Task: estimate the r²SCAN result for Cu2LuSi (Cmcm).
Answer: formation energy -0.47 eV atom⁻¹

Q: What does r2SCAN+D3(BJ) give for C4H10F4GeS2 (P2_1/c) (remark: without LO-TO splitting)?
A: The highest-frequency Γ mode without LO–TO splitting is 3190 cm^-1.

Q: What does HSE12 give for Ir2Nb (Fd-3m)?
A: The K0 is 324 GPa.

Task: estimate the r²SCAN result for Mg2AsSb3 (Cmc2_1).
Answer: V/N 32.5 A^3/atom

Q: What does GGA-PBEsol give for Mo2VTiO6 (R3) (ε_[0001] = -2%, uniaxial) (remark: doubtful)?
A: The net magnetization is 0.10 μB/atom.

Q: What does r²SCAN give for GaAl4BAs6 (P3m1)?
A: The Debye temperature from elastic constants is 404.4 K.

Task: estimate the GGA-PBEsol result for Bi3SbV4O16 (P2) ((100) biaxial strain, ε = +0.8%).
Answer: CBM effective mass 1.40 m_e

Task: estimate the MACE-MPA-0 (machine-learned potential) result for AlTi3Pt3Co (C222) (remark: without LO-TO splitting).
Answer: highest-frequency Γ mode without LO–TO splitting 290 cm^-1

Task: estimate the r2SCAN+D3(BJ) result for AsCl3 (arsenic trichloride) (R-3) (at 4 gigapascals).
Answer: lowest ω_opt(Γ) (< 0 if imaginary) 77.13 cm^-1

Q: What does r2SCAN+rVV10 give for InLaSe3 (R3m)?
A: The directional harmonic mean hole mass ⟨1/mh*⟩⁻¹ is 0.948 m_e.

Q: What does SG4 give for TiHf2GeO8 (Cmmm)?
A: The K0 is 228 GPa.

Task: estimate the r²SCAN result for CuFe2Ba3O8 (Pmmm).
Answer: cell parameter a 3.947 Å, length of lattice vector b 3.949 Å, unit-cell edge length c 11.76 Å, calculated density 6.479 g/cm^3, average distance from each atom to its closest neighbor 2.127 Å and min. Fe–1NN distance 1.974 Å

Q: What does HSE06 give for Ba4ZrTaRu2O12 (R-3m) (+1% biaxial strain in the (0001) plane)?
A: The theoretical Eg is 0.00 eV.

Task: estimate the EAM (force field) result for NiCo8MoTa2 (P3m1) (remark: without LO-TO splitting).
Answer: highest-frequency Γ mode without LO–TO splitting 422 cm^-1

Q: What does r²SCAN give for Ga2Sc3N5 (I-4m2) ((001) biaxial strain, ε = -1.2%)?
A: The CBM effective mass is 0.88 m_e.

Experiment gives SnCu2MgS4 (I-42m) a band gap of 1.6 eV.
Q: What does r²SCAN give for SnCu2MgS4 (I-42m)?
A: The theoretical Eg is 0.65 eV.